DFT results

ordered ReSe1.5Te0.5, free-standing 2D crystal / rSCAN / calculated band gap 0.00 eV
BaSrHf2O6 in P4/mmm, -1% uniaxial strain along [001] / PBEsol / lattice constant a 4.141 Å / lattice constant c 8.184 Å / density 8.022 g/cm³ / mean distance to the nearest neighbour 2.222 Å / shortest distance from Sr to its first shell of neighbours 2.874 Å / longest distance from Sr to its first shell of neighbours 2.928 Å
rubidium lanthanum hafnium oxide RbLaHf2O6 in P4/mmm / MACE-MPA-0 (machine-learned potential) / elastic constant C44 83.53 GPa
lead tin chloride PbSnCl4 in R-3m / rev-vdW-DF2 / lowest optical phonon at the zone centre (negative if imaginary) 21.43 cm⁻¹
ScYAl2N4 in P2/m, -4.5% biaxial strain in the (010) plane / LDA / calculated band gap 0.24 eV
intermetallic CaIn in Pm-3m, +2% axial strain along [111] at fixed cross-section / PET-MAD-S 1.6 (machine-learned potential) / energy relative to the unstrained cell 2.920 meV/atom / uniaxial stress, positive in tension 1.574 GPa
ordered Hf0.5Zr0.5WN2O2 in Cm / PW91 / calculated smallest direct gap 1.509 eV
ordered InTe0.25S0.75, free-standing 2D crystal, in-plane εxx = εyy = +2% / PBE (remark: doubtful) / ionization potential 5.60 eV